RuCoIr₂Si₈ in P2/m, with the lattice vectors of RuCoNi₂Si₈ / DFT-r2SCAN / electronic DOS in a window of about ±0.4 eV centered on the Fermi energy: 0.317 states/eV per atom